{"formula": "Ti2Ni2Al", "sg": "P4/mbm, tetragonal", "case": "(101) surface, 9.6 Å thin film", "xc": "HSEsol", "remark": "doubtful: it includes the strain energy of another functional's geometry", "surface energy [J/m2]": 2.4}
{"formula": "Li2SrSnSe4", "sg": "I-42m, tetragonal", "case": "(100) surface, 10.5 Å thin film", "xc": "GGA-PBEsol", "surface energy [J/m2]": 0.4}